Computed values

Within PBE0-D3(BJ)//ωB97X-D3(BJ), the gas-phase dissociation SiMe2(OEt) → SiMe2 + OEt (remark: not checked against measurements; a structure keeps a stray imaginary mode) is found to have a D_0 of 3.72 eV. Within ωB97M-V//ωB97X-D3(BJ), the gas-phase dissociation SbCl3(PH3) → SbCl2(PH3) + Cl (remark: not checked against measurements) is found to have a D_0 of 3.36 eV. the reaction SnF(OH)3(g) → Sn(OH)3(g) + F(g) was studied in r2SCAN-D4//ωB97X-D3(BJ) (remark: not checked against measurements), where its D_0 equals 4.70 eV. the reaction PO2H(g) → PO2(g) + H(g) was studied in r2SCAN-D4//ωB97X-D3(BJ) (remark: not checked against measurements), where its D_0 equals 3.25 eV. the reaction IrF2(OH)(g) → IrF(OH)(g) + F(g) was studied in ωB97M-V//ωB97X-D3(BJ) (remark: not checked against measurements), where its D_0 equals 3.37 eV. the gas-phase dissociation SbH2(NH2) → SbH(NH2) + H was studied in r2SCAN-D4//ωB97X-D3(BJ) (remark: not checked against measurements), where its D_0 equals 2.60 eV. Within B2GP-PLYP-D3(BJ)//ωB97X-D3(BJ), the gas-phase dissociation ZnMe(dmp) → ZnMe + dmp (dmp: 3-dimethylaminopropyl) (remark: not checked against measurements) is found to have a D_0 of 3.31 eV. Within B2GP-PLYP-D3(BJ)//ωB97X-D3(BJ), the reaction N2H(g) → N2(g) + H(g) (parent molecule: diazenyl radical) (remark: not checked against measurements; the neutral has a lower form) is found to have a D_0 of -0.41 eV. Within ωB97M-V//ωB97X-D3(BJ), the gas-phase dissociation MoCp2Me → MoCpMe + Cp (remark: not checked against measurements) is found to have a D_0 of 4.20 eV. the reaction GaF(OH)2(g) → Ga(OH)2(g) + F(g) was studied in PBE0-D3(BJ)//ωB97X-D3(BJ) (remark: not checked against measurements), where its D_0 equals 5.17 eV. Within B2GP-PLYP-D3(BJ)//ωB97X-D3(BJ), the gas-phase dissociation OiPr → Me2CO + H (parent molecule: isopropoxyl radical) (remark: not checked against measurements) is found to have a D_0 of 0.37 eV. the reaction NbF4(g) → NbF3(g) + F(g) was studied in B2GP-PLYP-D3(BJ)//ωB97X-D3(BJ) (remark: not checked against measurements; a ground state's spin is unsure), where its D_0 equals 5.70 eV. the gas-phase dissociation HfCp(OH)2 → HfCp(OH) + OH was studied in ωB97M-V//ωB97X-D3(BJ) (remark: not checked against measurements; spin-contaminated), where its D_0 equals 5.44 eV. the gas-phase dissociation SnMe2(OMe)2 → SnMe2(OMe) + OCH3 was studied in PBE0-D3(BJ)//ωB97X-D3(BJ) (remark: not checked against measurements), where its D_0 equals 3.24 eV. Within PBE0-D3(BJ)//ωB97X-D3(BJ), the gas-phase dissociation RhCl(CO)3 → RhCl(CO)2 + CO (remark: not checked against measurements) is found to have a D_0 of 1.39 eV. Within B2GP-PLYP-D3(BJ)//ωB97X-D3(BJ), the gas-phase dissociation TaBr4 → TaBr3 + Br (remark: not checked against measurements; a ground state's spin is unsure) is found to have a D_0 of 3.98 eV. Within CCSD(T)//ωB97X-D3(BJ), the reaction CHF3(g) → CF3(g) + H(g) (remark: not checked against measurements) is found to have a D_0 of 4.54 eV. Within B2GP-PLYP-D3(BJ)//ωB97X-D3(BJ), the reaction GaH(OH2)(g) → Ga(OH2)(g) + H(g) (remark: not checked against measurements) is found to have a D_0 of 2.78 eV. Within ωB97M-V//ωB97X-D3(BJ), the gas-phase dissociation NiCl2(OH2) → NiCl(OH2) + Cl (remark: not checked against measurements) is found to have a D_0 of 3.37 eV. the gas-phase dissociation RuF3Cl → RuF3 + Cl was studied in B2GP-PLYP-D3(BJ)//ωB97X-D3(BJ) (remark: not checked against measurements; a ground state's spin is unsure), where its D_0 equals 2.41 eV. Within ωB97M-V//ωB97X-D3(BJ), the gas-phase dissociation triaz → CH3CHNNNCH(CH3)2 + CH3 (parent molecule: the neutral radical of the 1,3-diisopropyltriazenido ligand) (remark: not checked against measurements) is found to have a D_0 of 1.15 eV. Within PBE0-D3(BJ)//ωB97X-D3(BJ), the gas-phase dissociation Ir(hfac)(C2H4) → Ir(C2H4) + hfac (hfac: hexafluoroacetylacetonato) (remark: not checked against measurements) is found to have a D_0 of 3.98 eV. Within ωB97M-V//ωB97X-D3(BJ), the gas-phase dissociation SnCp(OH) → Sn(OH) + Cp (remark: not checked against measurements) is found to have a D_0 of 2.64 eV. Within r2SCAN-D4//ωB97X-D3(BJ), the reaction ReO3F(g) → ReO2F(g) + O(g) (remark: not checked against measurements) is found to have a D_0 of 6.40 eV.